r2SCAN predicts that beta-yttrium disilicate (C2/m) has a lowest zone-center optical phonon frequency (negative if imaginary) of 111.0 cm⁻¹, an orientationally averaged electronic relative permittivity εr,∞ of 3.058 and a n_avg (long-wavelength limit, mean over directions) of 1.749. When Y2Si2O7 (phase not stated) is measured, the refractive index is 1.731 (at 589 nm, least principal value).